Computed values

Task: estimate the EV93 result for a (100)-oriented Na5InS4 surface [P2_1/m] (13.4 Å thick).
Answer: ionisation energy 3.96 eV